DFT results

We ran HISS on monoclinic Cd3 Se4 Te1 Zn2 (Cm) and found that its volume is 27 Å³/atom.

When trigonal ordered MgS$_{0.5}$Te$_{0.5}$ (P3m1) (+1.5% (0001) biaxial strain) is calculated with PET-OMAD-S (machine-learned potential) (remark: without LO-TO splitting), the top optical phonon is 334 cm-1.